DFT results

With LAK on r2SCAN geometries, we obtain for InGaZnO4 (R3m) with Ge on 6.25% of the Zn sites (7.7×10²⁰ cm⁻³) (crystal with Ga and Zn in separate layers, periodic array of neutral dopants, at the undoped r2SCAN lattice, no spin-orbit coupling) (remark: the same calculation in HSE06 missed its lab check) a Fermi energy measured from the top of the valence band of 3.344 eV, a blue shift of the absorption edge of 1.388 eV, an electron conductivity effective mass of 0.495 mₑ and a bare plasma energy of 2.07 eV.

With r²SCAN, we obtain for H interstitial migration in NiSi (Pnma) (highest TS for [010] diffusion, H coordination: 2 Ni + 1 Si) a lower H vibrational frequency ħω normal to the jump path in a rigid host lattice of 84 meV and an energy ħω of the higher of the two H modes transverse to the diffusion path (frozen lattice) of 257 meV.

Calculations on gaseous W(OH)2 (name: dihydroxotungsten) with r2SCAN-D4//ωB97X-D3(BJ) (remark: the singlet is spin-contaminated, so the true gap is probably about twice this; a ground state's spin is unsure) yield a singlet energy relative to the triplet (without ZPE) of -0.12 eV.

With DD-PBE0 on HSE06 geometries, we obtain for a complex of a vacancy on the O sublattice and an Al atom occupying a Ti lattice site in rutile TiO2 (P4_2/mnm) (charge 0, spin 1/2, about C1 symmetry, nucleus: Ti with 6 O at 1.91 to 2.01 Å, 3.54 Å from the atom with the most spin) (remark: hardly checked against measurements for such a metal; the orbital term is left out, and may be large) an A_dip(⁴⁷Ti) (A∥ = A_iso + 2A_dip) of -0.63 MHz.

Calculations on a (1 0 3)-oriented surface of Al3Zr (I4/mmm) (outer planes as cut: Zr/Al/Al/Al at depths of 0.0/0.4/0.8/1.2 Å, axes: 4.0 × 4.0 × 17.3 Å) with rev-vdW-DF2 (remark: not checked against measurements) yield a surface formation energy (at mid-range chemical potentials) of 1.98 J m-2, a surface formation energy (Al-poor limit) of 1.95 J m-2 and a surface formation energy (Al-rich limit) of 2.02 J m-2.

With rev-vdW-DF2//r2SCAN+rVV10, we obtain for the reaction [C6H6N]* + Ru(tmm)(CO)3 → [C6H6N]Ru(tmm)(CO)2* + CO (Ru(tmm)(CO)3 = tricarbonyl(trimethylenemethane)ruthenium) at a full inhibitor layer of aniline (bound by aniline → C6H6N* + ½ H2; 4.5 per nm²), less one molecule per cell, on clean TiN(100) (slab cell with a surface area of 1.78 nm²) (remark: not checked against measurements; an unconfirmed saddle) a ΔE‡ relative to the separated reactants of 2.11 eV and a barrier height measured from the adsorbed state of 2.27 eV.

Calculations on the reaction O-Zr(NMe2)3* + H2O → O-Zr(NMe2)2(OH)* + HNMe2 (co-reactant's ligand exchange; following O-H* + Zr(NMe2)4 → O-Zr(NMe2)3* + HNMe2; the grafted Zr is bonded to two O of the surface) on hydroxylated monoclinic ZrO2(-111), with 4.5 bridging OH per nm² (1.33 nm² cell) with transition-state theory on r2SCAN+rVV10 (remark: this method missed its lab check on barriers; a higher saddle may lie on the way; the barrier may be largely the molecule's release from another site) yield a log₁₀ of the rate of crossing the barrier from the gas, per free site, in s⁻¹, at p = 1 Torr and T = 300 °C of 1.8, a log₁₀ of the rate of crossing the barrier from the gas, per free site, in s⁻¹, at p = 1 Torr and T = 400 °C of 1.8, a base-10 logarithm of the rate constant (s⁻¹) at 100 °C, with the adsorbed state as the initial state of -2.8, a base-10 logarithm of the rate constant (s⁻¹) at 200 °C, with the adsorbed state as the initial state of 0.4, a base-10 logarithm of the rate constant (s⁻¹) at 300 °C, with the adsorbed state as the initial state of 2.5 and a base-10 logarithm of the rate constant (s⁻¹) at 400 °C, with the adsorbed state as the initial state of 4.0.

Calculations on Sn6Ru3Ba (Cmcm) (at the r2SCAN equilibrium geometry, lattice constants ordered c < a < b) with HSE yield a G/A (ballistic) across (111) of 0.277 ×10¹⁵ S/m².

With RPBE//rev-vdW-DF2, we obtain for the reaction SiCl2OC(CH3)(CHC(CH3)(O))* → SiClOC(CH3)(CHC(CH3)(O))* + Cl* on Ru/Si-terminated CsCl-type RuSi(110) (remark: the saddle has no imaginary mode on a rigid slab) an activation energy from the adsorbed reactant of 0.67 eV.

Calculations on the gas-phase dissociative ionization e⁻ + PHMe2 → PMe2⁺ + H + 2 e⁻ with CCSD(T)//ωB97X-D3(BJ) (remark: not checked against measurements) yield a reaction threshold energy from thermochemistry at 0 K of 11.33 eV.

With GGA-PBEsol, we obtain for the Σ19 (331)[1-10] symmetric tilt grain boundary in rock-salt MgO (remark: not checked against measurements) a GBE (grain boundary energy) of 2.135 J m-2.

Calculations on the elementary step cyclo[CH(SiCl)CHCHCHCH]_ads → cyclo[CH(Si)CHCHCHCH]_ads + Cl_ads at the Si-terminated NbSi2(10-12) surface with rev-vdW-DF2 (remark: this method missed its lab check; the barrier may be too low, as DFT didn't follow the whole path) yield an activation energy from the adsorbed reactant of 0.41 eV.

With B2GP-PLYP-D3(BJ)//ωB97X-D3(BJ), we obtain for the gas-phase dissociation GeH2(GeH3) → GeH(GeH3) + H (remark: not checked against measurements) a D_0 of 2.46 eV.

Calculations on bismuth-doped GaAs (F-43m) with a dopant concentration of 6.9×10²⁰ atoms/cm³ (3.12% of the arsenic replaced) (regularly spaced neutral dopants, constrained to the pristine r2SCAN cell, no SO coupling) with LAK on r2SCAN geometries (remark: not checked against measurements) yield a ratio of free-carrier concentration in the host bands to dopant concentration of 0.00.

With HISS, we obtain for a Mo interstitial in monoclinic HfO2 (P2_1/c) (overall spin moment 0 μB when the defect charge is 0, 1 μB when it is -1, metastable arrangement when it is 0) (remark: this method missed its lab check) a charge-state transition level (0/1-) referenced to the VBM of 5.56 eV and a charge-state transition level (0/1-) under the CBM of 1.02 eV.

Calculations on the elementary step NH3* → NH2* + H* on EtCp-covered Ir(111) (1.2 EtCp nm⁻²) (lateral cell area: 1.61 nm²) with rev-vdW-DF2 yield a d_TS(N-H), breaking bond of 1.64 Å, a magnitude of the imaginary frequency at the transition state in the rigid-slab approximation of 822 cm⁻¹, a Q_ads^TS (Bader, net) of -0.12 e and a zero-point energy contribution to the forward activation barrier of -0.23 eV.

With PBEsol + transition-state theory with r2SCAN vibrations, we obtain for adsorbed atomic Ti on Si/Ti-terminated TiSi2(001) (C49 structure) (surface reconstruction not considered) (remark: the same calculation in r2SCAN missed its lab check on pure metals' adatoms; its lowest form is Ti on Si's site plus Si adatom; uses lower magnetic states in which it wasn't relaxed; this ideal face wouldn't be stable in equilibrium) a log10 of the [100]-direction defect diffusion coefficient in cm²/s at 300 °C of -13.7, a log₁₀ δD (surface mass transport, cm³/s, 100 °C, along [100], stoichiometric) of -48.7, a log₁₀ δD (surface mass transport, cm³/s, 300 °C, along [100], stoichiometric) of -34.9 and a log₁₀ δD (surface mass transport, cm³/s, 400 °C, along [100], stoichiometric) of -31.0.

With r²SCAN, we obtain for Cl trapped at a vacancy of Al in RhAl (Pm-3m) (Cl next to 8 Rh and 6 Al) (remark: rough, from a coarse k-mesh) a V_rel of 7.2 Å³.

Calculations on a Co atom occupying a Ga lattice site in wurtzite GaN (charge -1, spin 3/2, about C3v symmetry, nucleus: Ga with 4 N at 1.91 to 1.97 Å, 3.17 Å from the atom with the most spin, mean of 3 alike) with DD-PBE0 on HSE06 geometries (remark: the isotropic part lacks core polarization) yield an isotropic hyperfine parameter a(⁶⁹Ga) of 3.70 MHz and an anisotropic part (A∥ − a_iso)/2 of the ⁶⁹Ga hyperfine interaction of 0.63 MHz.

Calculations on one added water molecule (whole or as two hydroxyls) in amorphous Ga-Zn oxide (Ga:Zn = 5:1) (at a site beside a void where it rests at charge 0 as two hydroxyls, with O bonded to Ga at 1.93 Å, Ga at 2.10 Å, and O bonded to Ga at 1.90 Å, Ga at 1.97 Å, Fermi level at the conduction band minimum, against water vapour) with HISS (remark: a learned potential made the glass; not checked against measurements, and a related check on crystals missed; without dispersion; one site in one model) yield a charged-state formation energy (q = 0) of 0.07 eV.

With GGA-PBEsol, we obtain for rutile TiO2–SiO2 with (100) superlattice ordering (alternating 1 and 3 cation planes, zero stress, space group P2/m, ideal rutile axes) (remark: the same calculation in r2SCAN+rVV10 missed its lab check; undoped rutile TiO2 comes out much too soft) a frequency of the soft mode polarized along a of 296 cm⁻¹, a frequency of the soft mode polarized along b of 296 cm⁻¹, a frequency of the soft mode polarized along c of 81 cm⁻¹, a soft-mode dielectric strength normalised to the sum over all polar phonons (E ∥ a) of 0.15, a soft-mode fraction of the ionic dielectric tensor component ε_ion,bb of 0.40 and a c-axis soft-mode contribution normalized to the c-axis ionic dielectric constant of 0.92.

Calculations on the initial uptake of MoCl5 after the inhibitor aniline (100 Pa; a layer with a one-molecule gap in each cell wherever it stays) on clean Mo(110) vs. amorphous SiO2 with 4.1 OH/nm² (10 Pa precursor partial pressure) with transition-state theory on optB88-vdW//r2SCAN+rVV10 (no better than guessing on published processes) (remark: r2SCAN+rVV10 missed its lab check on sticking probabilities; first steps on ideal surfaces, not a film's selectivity; one patch of a glass that a learned potential made; the slab has a lower form; this approach missed its lab check on selectivity; uptake on Mo(110) may be too high; uptake on SiO2 may be too low) yield a base-10 logarithm of the uptake rate on Mo(110) relative to SiO2 at 250 °C of 0.0, a base-10 logarithm of the uptake rate on Mo(110) relative to SiO2 at 400 °C of 0.4 and a base-10 logarithm of the uptake rate on Mo(110) relative to SiO2 at 550 °C of 1.0.

With r2SCAN+rVV10//rev-vdW-DF2, we obtain for Al(N(CH3)2)2Cl adsorbed on Al-terminated θ-CuAl2(001) (remark: the same calculation in rev-vdW-DF2 missed its lab check on binding energies) a harmonic ΔG_ads at 200 °C, 10 Pa of -1.45 eV, a harmonic ΔG_ads at 300 °C, 10 Pa of -1.13 eV and a harmonic ΔG_ads at 400 °C, 10 Pa of -0.81 eV.

Calculations on a gain peak (mostly the O-H stretch of weakly hydrogen-bonded OH bonded to Si) in the infrared difference spectrum (after less before, reacting groups only, field normal to the surface, 20 cm-1 line width) of the step O-H* + SiMe2(NMe2)2 → O-SiMe(NMe2)2* + CH4 on α-cristobalite SiO2(101) surface with 4.9 single silanol groups per nm² (A_cell = 1.6 nm²) with r2SCAN+rVV10 (remark: such values missed their lab check in r2SCAN+rVV10; the product may have lower forms) yield a band position (harmonic approximation) of 3733 cm⁻¹.

With r²SCAN, we obtain for a Zn atom (bonded to 4 O; 3.31 Å from the defect) at interstitial H (charge -1; as a hydroxyl; nearest metals Zn at 2.3 Å, Zn at 2.5 Å, Zn at 2.6 Å, In at 2.7 Å and Zn at 3.0 Å) in amorphous In-Zn oxide (In:Zn = 1:3) (remark: such values missed their lab check; a learned potential made the glass; it may ionize in a larger cell; metals trap two of the electrons, and in HSE06 such forms are almost never as stable as charge +1) an electric quadrupole interaction constant C_Q(⁶⁷Zn) of 22.2 MHz and an EFG asymmetry parameter η of 0.63.

Calculations on an Y atom occupying a Ge lattice site in tetragonal GeO2 (energetically preferred configuration in each charge state) with HSE (remark: the supercell may bias an open shell's anisotropy; not checked against measurements) yield a thermodynamic transition level ε(0/-1) relative to the valence band maximum at a hydrostatic volumetric strain of -1.5% of 0.316 eV, a thermodynamic transition level ε(0/-1) relative to the valence band maximum at a hydrostatic volumetric strain of +1.5% of 0.320 eV, an ε(0/-1) − E_VBM at -2% biaxial (001) strain of 0.355 eV, an ε(0/-1) − E_VBM at +2% biaxial (001) strain of 0.333 eV, a defect level E(0/-1) − E_v, uniaxially stressed along [100] to -1% strain of 0.323 eV and a defect level E(0/-1) − E_v, uniaxially stressed along [100] to +1% strain of 0.320 eV.

Calculations on Pt on Ga's site in InGaZnO4 (P2/m) (Ga and Zn ordered in rows, charge 0, spin 1/2, about Cs symmetry, nucleus: Zn with 4 O at 1.98 to 2.01 Å, 3.11 Å from the atom with the most spin, mean of 2 alike) with PBEsol on HSE06 geometries yield an eQV_zz/h (⁶⁷Zn) of 6.65 MHz and an atomic spin population (Voronoi partitioning) of 0.018 electrons.

Calculations on ZnEt2 adsorbed on Ge(100)-(2×1), with one OH and one H on each dimer, and every OH on the same side of the row (coverage 0.78 per nm², intact) with HSE06-D3//r2SCAN+rVV10 (remark: not checked against measurements; at best metastable, as a reacted form is lower in r2SCAN+rVV10) yield a ΔE_ads (negative means binding) of -0.83 eV.

With LC-ωPBE-D3(BJ)/SMD//B3LYP-D4, we obtain for the aqueous cleavage of the Si-O bond of Si(NHSiH3)(OSiH3)(OH)-OSiH3 (a cluster model of silicon oxynitride) by HF (3 further explicit waters, etchant at 1 mol/L, associative path) (remark: this method missed its lab check) a G(reactant complex) − G(separated reactants) at 25 °C of 27.2 kJ mol⁻¹, a first transition-state free energy referenced to the reactants at infinite separation (silicon–fluorine bond formation, 25 °C) of 56.9 kJ mol⁻¹, a Gibbs free energy of the first intermediate (adduct) relative to the separated reactants at 25 °C of 50.3 kJ mol⁻¹, a free energy of intermediate 2 (an adduct) with respect to the isolated reactants at 25 °C of 44.1 kJ mol⁻¹, a Gibbs free energy of the third intermediate (adduct) relative to the separated reactants at 25 °C of 45.5 kJ mol⁻¹ and a Gibbs free energy of the product complex relative to the separated reactants at 25 °C of 21.8 kJ mol⁻¹.

With LDA on r2SCAN+rVV10 geometries, we obtain for a ferroelectric o-phase (Pca21) Hf0.5Zr0.5O2 (111) layer between two grounded Ru (0001) contacts (6 cation planes thick, ordered alloy, hcp Ru strained to fit the film, abrupt single-domain model, polarization counted from cubic fluorite, with 1/2 O removed and 1/2 F added for each outermost cation at its top interface, polarized toward the top interface) (remark: the same calculation in HSE06 missed its lab check) an n-type Schottky barrier with polarisation pointing away from the interface of 1.46 eV, an E_C − E_F at the interface that the polarisation points towards of 1.55 eV, a hole barrier height for polarization directed away from the interface of 2.48 eV and a p-type Schottky barrier with polarisation pointing towards the interface of 2.39 eV.

Calculations on an In atom (bonded to 5 O at 2.11 to 2.30 Å) in a-In–Ga–Zn–O with cation ratio In:Ga:Zn = 2:2:1 (undefected host, quenched structure no. 8) with r2SCAN with semicore states (remark: such values missed their lab check, which had only other elements; a learned potential made the glass) yield a nuclear quadrupole interaction constant C_Q(¹¹⁵In) of 290 MHz.

Calculations on a pair of neutral B and N atoms in vacuum (lowest state found, E(AB) − E(A) − E(B)) with scalar-relativistic CCSD(T) (remark: not checked against measurements) yield a V(r = 0.3 Å) of 377.6 eV, a V(r = 0.35 Å) of 263.6 eV, a V(r = 0.4 Å) of 191.8 eV, a V(r = 0.45 Å) of 144.5 eV, a V(r = 0.5 Å) of 111.6 eV and a V(r = 0.6 Å) of 67.26 eV.